Simulation summary

When AuTi4AsN2(11-20) (#187) (7.7 Å thick film) is calculated with BEEF-vdW, the WF is 3.94 eV.
When VK2Br6(0 0 1) (#12) (5.9 Å thick film) is calculated with PBEsol, the WF is 5.46 eV.
We ran r2SCAN on the (100) surface of Ca2Pt2Sn (Immm) (6.7 Å film) and found that its WF is 3.43 eV.
When InZnPd4Sc2(10-10) (#166) (6.5 Å thick film) is calculated with GAM, the WF is 3.60 eV.